CrMn2Pd (P4/mmm) was studied in r2SCAN, where its volume per atom equals 14.5 Å3/atom.